r2SCAN predicts that rhombohedral Ca4N2HI (R-3m) has an electron band mass of 0.77 m_0.

r2SCAN gives tetragonal BeOsGe (I4mm) an electron band mass of 0.47 m_0.

r2SCAN predicts that Rb2BeCdAs2 (P-4m2) has an electron band mass of 0.24 m_0.

PBEsol gives KNaLiVSe4 (I-4) an electron band mass of 1.10 m_0.

TM gives monoclinic Ti2Sn2O7 (C2/m) an electron band mass of 0.23 m_0.

v2-sregTM predicts that trigonal La2CF2 (P-3m1) has an electron band mass of 0.67 m_0.

LMBJ gives monoclinic Na2LiNb3O6 (Cm) (remark: doubtful) an electron band mass of 1.70 m_0.

rSCAN gives Al4P2AsSb (Pmm2) an electron band mass of 0.28 m_0.

r2SCAN gives monoclinic SnHgZn3S3Te2 (Cm) (remark: doubtful) an electron band mass of 0.69 m_0.

rSCAN predicts that trigonal ordered Sc0.5In0.5N (P3m1) has an electron band mass of 0.22 m_0.

rVV10 gives monoclinic Cu2SbNS8 (C2) (remark: doubtful) an electron band mass of 1.22 m_0.

r2SCAN gives monoclinic ordered Mg0.25Zn0.5Cd0.25Te0.5Se0.5 (Pm) an electron band mass of 0.15 m_0.

PBEsol gives tetragonal ZnBeSi2As4 (I-4) (remark: doubtful) an electron band mass of 0.30 m_0.

PBEsol predicts that orthorhombic MgCu2O4 (Pmna) has an electron band mass of 1.22 m_0.

vdW-DF gives monoclinic PBiO5 (C2/c) (remark: doubtful) an electron band mass of 2.19 m_0.

HSE06+D3(BJ) gives trigonal Sn2TiS3Se3 (P3m1) an electron band mass of 0.70 m_0.

SCAN predicts that monoclinic Mg2ZrO4 (C2/m) has an electron band mass of 0.81 m_0.

SOGGA predicts that cubic Li3TaS4 (P-43m) (remark: doubtful) has an electron band mass of 1.34 m_0.

PBEsol gives Cs2RbKH4 (P4/mmm) an electron band mass of 0.51 m_0.

r2SCAN gives hexagonal RbZnAs (P-6m2) an electron band mass of 0.08 m_0.

r2SCAN gives orthorhombic YSc2InN4 (Pmm2) an electron band mass of 0.31 m_0.

r2SCAN+D3(BJ) predicts that monoclinic Ag3ScIn2Te6 (C2) has an electron band mass of 0.30 m_0.

mBEEF gives tetragonal Pb3SnTi2O9 (P4mm) an electron band mass of 0.54 m_0.

SG4 gives monoclinic ordered In0.5Al0.5S (C2/c) (remark: doubtful: the gap is so narrow that the bands may be inverted) an electron band mass of 0.17 m_0.